Within r2SCAN+D3(BJ), a sheet of BiSb5Te9 in Cm (1 layer) is found to have a conduction-band effective mass of 0.11 m0.
Within LDA, the (100) surface of FeNiB2 in Pmn21 (thickness t = 9.2 Å) (remark: doubtful) is found to have a DOS near E_F (about ±0.2 eV) of 0.483 states/eV per atom.